DFT results

When a (11-20) slab of HfTi2MoN4 (space group P-3m1, #164) (slab thickness = 5.9 Å) is calculated with HSE06 (remark: doubtful: the cells may differ in a second way, such as a distortion that only some of them made, so their differences needn't come from the stated change), the density of states within about 0.2 eV of the Fermi energy is 0.287 states/eV per atom.
When the (101) surface of Au2Sn (space group I4/mmm) (13.6 Å film) is calculated with r²SCAN, the E_surf is 0.57 J m⁻².
We ran r2SCAN+D3(BJ) on a (001) slab of Sr2CaAu (space group Pnma, #62) (slab thickness = 10.7 Å) and found that its density of states within about 0.2 eV of the Fermi energy is 0.895 states/eV per atom.
When CaLa2Zn (space group P4mm, #99) is calculated with r2SCAN+SOC, the atomic volume is 32.2 Å^3/atom.
We ran GGA-PBEsol on a Sc_Au center in Au3Cu (space group Pm-3m, #221) (1 out of 24) and found that its density of states within about 0.4 eV of the Fermi energy is 0.332 states/eV per atom.
We ran r²SCAN on MoMnIrSi (space group F-43m, #216) (remark: doubtful) and found that its enthalpy of formation is -0.46 eV per atom.
When InAlSe2 (space group Pmn21) is calculated with GGA-PBEsol, the atomic volume is 23.8 Å^3/atom.
When SrAu2SnSe3S (space group P1, #1) is calculated with GGA-PBEsol, the enthalpy of formation is -0.64 eV per atom.
We ran rVV10 on ZrTeS4 (space group C2/m, #12) and found that its K0 is 36 GPa.
When LiRhS2 (space group P-3m1, #164) is calculated with SCAN, the conduction-band effective mass is 0.60 mₑ.
We ran PET-OMAD-S (machine-learned potential) on HfNb2Ga2 (space group P4/mbm) and found that its enthalpy of formation is -0.44 eV per atom.
We ran optB86b-vdW on PdAu2In (space group I-4m2, #119) (remark: doubtful: it includes the strain energy of another functional's geometry) and found that its enthalpy of formation is -0.27 eV per atom.
We ran r²SCAN on a neutral Sn vacancy in Pt9CuSn2 (space group P4/mmm) (24-atom cell) and found that its mean radial displacement of the defect's first coordination shell (positive outward) is -0.045 angstrom and its largest atomic shift in the host crystal is 0.094 angstrom.
When NiBiSe (space group P213, #198) is calculated with r2SCAN+rVV10, the atomic volume is 19.7 Å^3/atom.
When a Mg_Ni center in Ni2In3 (space group P-3m1, #164) (1 out of 12) is calculated with GGA-PBEsol, the density of states within about 0.4 eV of the Fermi energy is 0.327 states/eV per atom.
When a (101) slab of Zr2Ni2Ag (space group P4/mbm, #127) (slab thickness = 8.9 Å) is calculated with LDA, the WF is 3.81 eV.
When a neutral V_Sn center (site 1 of 2) in Pb2Sn3HgTe6 (space group P-1, #2) (simulation box of 36 atoms) is calculated with HSE06, the density of states within about 0.4 eV of the Fermi energy is 0.315 states/eV per atom.
We ran GGA-PBEsol on a (100) slab of Ca2SnS4 (space group Pbam, #55) (slab thickness = 17.6 Å) and found that its computed Eg (direct) is 0.788 eV.
When a neutral V_Mg center (site 2 of 2) in Mg3Hf2TiN6 (space group C2/m, #12) (36 atoms per supercell, pure elements as reference) is calculated with r²SCAN, the formation energy E_f is 6.07 eV.
When a neutral Rh_Ru center in RuRh2Al3 (space group P4/mmm, #123) (simulation box of 24 atoms) is calculated with LDA, the density of states within about 0.4 eV of the Fermi energy is 0.246 states/eV per atom.
When a Ru_Ge center in tetragonal germanium dioxide (1 out of 16) is calculated with r²SCAN, the substitution energy E_sub is 2.18 eV.
We ran HSE06 on MoPt2Se4STe (space group P1, #1) (remark: doubtful: it includes the strain energy of another functional's geometry) and found that its mixing enthalpy with respect to Cm MoPt2Se5Te and Cm MoPt2S5Te is 1.176 meV atom⁻¹.
When a (100) slab of Sr2MgSb2 (space group Cmc21, #36) (slab thickness = 7.1 Å) is calculated with SCAN+rVV10, the VBM depth below vacuum is 3.87 eV.
We ran r²SCAN on a (001) slab of LiO2 (lithium superoxide) (space group Pa-3, #205) (slab thickness = 7.2 Å) (remark: doubtful: the cells may be in different spin or electronic states, so their differences needn't come from the stated change) and found that its E_surf is 0.04 J m⁻².